Crystal & Space group & Case & Theory & Remark & Result \\
\hline
single Pb atom on freestanding pristine monolayer 1T-PtS$_2$ & - & - & HSE06+rVV10 on r2SCAN+rVV10 geometries & the same calculation in r2SCAN+rVV10 missed its lab check; may not be converged & binding energy (at its deepest site, against the free atom, positive if bound) 1.55 eV; energy relative to the free atom (at the transition state for passing through) 2.10 eV \\
copper & Fm$\bar{3}$m & pair of substitutional molybdenum atoms on the Cu sublattice, periodic simulation cell of 108 sites & DFT (r2SCAN) & this method missed its lab check on indium's pairs in Cu and Ag; the interaction reaches far, so further shells and periodic images may matter & binding energy (of the most stable configuration found, positive if they attract) 1.133 eV \\
cobalt & Fm$\bar{3}$m & N_i–N_i defect pair, supercell of 108 sites, d(N–N) = 4.31 Å, no host neighbors in common, CN(N–Co) = 6 each & PBEsol on rescaled r2SCAN geometries & not checked against measurements & binding energy (positive if they attract) -0.066 eV \\
molybdenum & Im$\bar{3}$m & complex of substitutional W_Mo with off-centre F_Mo, cell with 108 lattice sites, actual separation 3.80 Å, nominal site separation 4.46 Å, 2 bridging host atoms, F 5-fold coordinated to Mo & PBEsol on rescaled r2SCAN geometries & the same calculation in r2SCAN missed its lab check on indium's pairs in Cu and Ag; may include binding to the vacancy beside F & binding energy (positive if they attract) -0.005 eV \\